| Crystal | System | Functional | Remark | Result |
|---|---|---|---|---|
| Zn diffusion along the coincidence interface of Cu(111) with Si-terminated 3C-SiC(111) | matched at 13:9 surface cells, rotated by 13.9°, SiC strained by -1.4% and -1.4% | PBEsol | the same calculation in r2SCAN missed its lab check; an idealized interface | energy of substitutional Zn above the most favourable Zn configuration there 0.00 eV; relative energy of the substitutional Zn–vacancy pair on Cu sites, referenced to the most stable Zn state there 1.02 eV |
| Zn diffusion in Ir (bulk) | - | PBEsol | the same calculation in r2SCAN missed its lab check | energy of substitutional Zn above the most favourable Zn configuration there 0.00 eV; relative energy of the substitutional Zn–vacancy pair on Ir sites, referenced to the most stable Zn state there 1.88 eV |
| Zn diffusion along the (11-22)[1-100] symmetric tilt grain boundary in hcp Ru | - | r2SCAN | this method missed its lab check | energy of substitutional Zn above the most favourable Zn configuration there 0.00 eV; relative energy of the substitutional Zn–vacancy pair on Ru sites, referenced to the most stable Zn state there 2.14 eV |